At the transition-state theory on r2SCAN+rVV10 level, WF6 adsorbed on a full inhibitor layer of bis(dimethylamino)dimethylsilane (bound by SiMe2(NMe2)2 + H* → SiC4H12N* + C2H7N; 2.1 per nm²), less one molecule per cell, on a-SiO$_2$ with an OH site density of 4.1 sites/nm² (1.45 nm² of surface per supercell) (remark: not checked against measurements; one patch of a glass that a learned potential made; the reference layer relaxed to a lower form; the slab has a lower form; with estimated vibrations) shows a decadic logarithm of the molecular desorption rate constant in s⁻¹ at 250 °C of 12.5. At the transition-state theory on optB88-vdW//r2SCAN+rVV10 level, tetraisopropoxohafnium adsorbed on a full inhibitor layer of acetic acid (bound by AcOH + NH2* → C2H3O2* + NH3; 4.3 per nm²) on amorphous Si3N4 with 4.3 NH2 and 4.3 NH per nm² (1.16 nm² cell) (remark: not checked against measurements; crowded by its periodic images; one patch of a glass that a learned potential made; the slab has a lower form; with estimated vibrations) shows a decadic logarithm of the molecular desorption rate constant in s⁻¹ at 150 °C of 7.6, a decadic logarithm of the molecular desorption rate constant in s⁻¹ at 250 °C of 10.6 and a decadic logarithm of the molecular desorption rate constant in s⁻¹ at 350 °C of 12.7.